Simulation summary

With r²SCAN, we obtain for a Ga atom (neighbours O at 1.83, 1.86, 1.87 and 1.88 Å; nearest metal Zn at 3.02 Å; 4.62 Å from the defect) at an O vacancy (charge +1; the missing O was bonded to 2 Ga and 1 Zn; nearest metals Ga at 1.9 Å, Zn at 2.5 Å, Zn at 2.9 Å, Ga at 3.2 Å and Ga at 3.5 Å) in amorphous gallium zinc oxide with an atomic Ga:Zn ratio of 2:1 (remark: not checked against measurements; a learned potential made the glass; this method's Ga and In couplings were 30 to 70% too small in two measured radicals; the isotropic part lacks core polarization; this form is never the stable one in HSE06) an isotropic ⁶⁹Ga hyperfine coupling of 261 MHz, a principal ⁶⁹Ga hyperfine value (smallest in size) of 253 MHz, a principal ⁶⁹Ga hyperfine value (middle in size) of 253 MHz and a principal ⁶⁹Ga hyperfine value (largest in size) of 275 MHz.
With HSE06-D3(BJ)//r²SCAN+rVV10, we obtain for the reaction Ti(NMe2)* + F* + HNMe2(g) → Ti(NMe2)2* + HF(g) at a top Ti atom (originally bonded to 4 O and 2 F) on fluorinated anatase TiO2(101), with 10.3 F per nm² (1.16 nm² cell) (remark: not checked against measurements; a state may be metastable) a reaction energy of the ligand's uptake of 1.01 eV.
Calculations on an O atom (bonded to 2 Ga and 2 Zn; 3.05 Å from the defect) at an O vacancy holding two H (charge +2; as one H on metal and a hydroxyl; the missing O was bonded to 2 Ga and 1 Zn; nearest metals Ga at 1.9 Å, Ga at 1.9 Å, Ga at 3.5 Å, Zn at 3.8 Å and Ga at 3.8 Å) in amorphous gallium zinc oxide with an atomic Ga:Zn ratio of 1:1 with r²SCAN (remark: not checked against measurements; a learned potential made the glass; includes a lasting rearrangement of the glass; without the cell's charged background, about 0.2 eV higher per unit of positive charge; with the core hole its sign may differ) yield an initial-state O 1s binding-energy shift (relative to its element's mean in the defect-free film) of 0.25 eV and an initial-state O 1s binding-energy shift (relative to the same atom without the defect) of 0.20 eV.
Calculations on one impact of a neutral 25 eV Kr atom on bare Cu(111) (incident along the normal, on a line that passes 0.71 Å from Cu at the top and 1.90 Å from Cu at the top, slab at 0 K, depths below the host's highest atom, negative above it) with r²SCAN molecular dynamics (remark: one trajectory, not a mean) yield a gain in potential energy (at 397.5 fs) of 7.81 eV.
With r²SCAN with semicore states, we obtain for an O atom (bonded to 3 Ga and 1 Zn at 1.88 to 2.49 Å) in amorphous In-Ga-Zn-O (In:Ga:Zn = 1:4:1) (pristine structure from quench run 3) (remark: such values missed their lab check; a learned potential made the glass) a quadrupole coupling C_Q of ¹⁷O of 5.64 MHz.
With r²SCAN on r²SCAN+rVV10 geometries, we obtain for a C atom (bonded to O and 2 C; one of 2 alike) of intact adsorbed acetylacetone (enol) on wurtzite ZnO(10$\bar{1}$0) fluorinated to 11.9 F/nm² (coverage 0.75 × 10¹⁴ cm⁻²) (remark: the surface is metastable, as it has a lower form; at best metastable, as a reacted form is lower; a bond of the surface opens) a Bader charge of C (ground state) of 0.74 e and a range of the initial-state C 1s shifts over the like atoms (highest less lowest) of 0.06 eV.
Calculations on a Ga atom (bonded to 6 O at 1.86 to 2.29 Å) in amorphous indium gallium oxide with an atomic In:Ga ratio of 1:5 (pristine structure from quench run 8) with LAK on r²SCAN geometries (remark: such values missed their lab check; a learned potential made the glass) yield a quadrupole coupling C_Q of ⁷¹Ga of -14.5 MHz.
Calculations on vacancy-mediated migration of beryllium in cubic RuSi in Pm$\bar{3}$m, cubic (Ru-site substitutional–vacancy pair, vacancy also on the Ru site) with PBEsol on r²SCAN geometries (remark: not checked against measurements) yield a solute-vacancy binding energy (positive if they attract) of 0.11 eV.
Calculations on an O atom (neighbours Zn at 1.92 Å (which has 5 O), In at 2.12 Å (5 O), Zn at 2.13 Å (4 O), In at 2.17 Å (6 O); 2.51 Å from the defect) at interstitial H (charge -1; as H on metal; nearest metals Zn at 1.7 Å, In at 1.9 Å, In at 2.7 Å, In at 3.3 Å and Ga at 3.3 Å) in amorphous In-Ga-Zn-O (In:Ga:Zn = 5:1:3) with r²SCAN ΔSCF (remark: not checked against measurements; a learned potential made the glass; usually not the lowest form at this charge; without the cell's charged background, about 0.2 eV higher per unit of positive charge) yield a core-level O 1s binding-energy shift (relative to its element's mean in the defect-free film) of -0.65 eV.
With GGA-PBEsol, we obtain for diffusion of the pair of substitutional Si and a vacancy on Ta sites along the (11-22) twin boundary in WC-type TaN (remark: not checked against measurements) a migration barrier (along [1-100]) of 3.07 eV and a migration barrier (along [11-2-3]) of 2.62 eV.
With ωB97M-V/C-PCM//B3LYP-D4, we obtain for the reaction in which H$_{2}$O$_{2}$ in water oxidizes the gallium–phosphorus bond of the GaP model cluster Ga(OH)$_{2}$(H$_{2}$O)-PH$_{2}$ (no additional explicit water molecules, 1 M etchant, stepwise oxidation) (remark: this method missed its lab check; B3LYP-D4 and ωB97M-V disagree, so the saddle may be misplaced; probably too high, as this functional overestimates saddles with a long O-O bond; the metal has fewer neighbors than in many solids, so may react far more easily than its film; the metal may hold too few waters; ωB97M-V's barriers on metals are below measured ones) a Gibbs energy barrier at 25 °C (largest rise from the reactants or any minimum reached first) of 93.2 kJ/mol and a log10 of the Eyring rate per bond in s⁻¹ (25 °C, 1 mol/L of etchant) of -3.5.
With binary-encounter-Bethe (BEB) theory on G0W0 levels//ωB97X-D3(BJ), we obtain for gaseous Fe(CO)3(thf) (name: tricarbonyl(tetrahydrofuran)iron) (remark: not checked against measurements) an electron-impact ionization rate coefficient (Maxwellian electrons, kT = 2 eV) of 1.1e-15 m³/s, an electron-impact ionization rate coefficient (Maxwellian electrons, kT = 3 eV) of 6e-15 m³/s, an electron-impact ionization rate coefficient (Maxwellian electrons, kT = 5 eV) of 3.3e-14 m³/s and an electron-impact ionization rate coefficient (Maxwellian electrons, kT = 10 eV) of 1.6e-13 m³/s.
Calculations on Be on Al's site in InAl3P4 in P-43m (an ordered alloy) with r²SCAN with HSE06 band edges (remark: this method missed its lab check) yield a highest stable charge of 0.00 e and a lowest stable charge of -1 e.
With r²SCAN+rVV10, we obtain for the band of the twist of NH2 bonded to Hf and Si (mixed with the rock of NH2 bonded to Hf and Si; the lower in wavenumber of 2 such; 2 modes per cell) at the reacting site after the step N-HfCl3* + N2H4 → N-HfCl2(NHNH2)* + HCl (earlier: HfCl4 binds at N-H and loses Cl as HCl) on β-Si$_{3}$N$_{4}$(0001) functionalized with NH$_{2}$ at 6.0/nm² and NH at 6.0/nm² (simulation cell of 1.5 nm²) (remark: not checked against measurements; the product may have lower forms) an infrared intensity (per cell, field normal to the surface) of 0.9 km/mol.
With HSE, we obtain for a zinc–chlorine defect pair (Zn$_{Al}$–Cl$_{O}$) in α-Al$_{2}$O$_{3}$ (charge +1, spin 1/2, about C1 symmetry, nucleus: Cl with 3 Al at 2.14 to 2.25 Å and 1 Zn at 2.41 Å, part of the defect, 2.7 Å from the atom with the most spin) a net spin on the atom (in its Voronoi cell) of 0.008 electrons and a net p spin on the atom (in its PAW sphere) of 0.007 electrons.
Calculations on Ge on Zr's site next to Y on Zr's site in monoclinic ZrO2 in P21/c (charge 0, spin 1/2, about C1 symmetry, nucleus: Zr with 7 O at 2.07 to 2.21 Å, 2.18 Å from the atom with the most spin) with PBEsol on HSE06 geometries (remark: a lower, rearranged state exists; the isotropic part is numerically unsure by about 3 MHz; the isotropic part lacks core polarization) yield an isotropic ⁹¹Zr hyperfine coupling a of 5.18 MHz.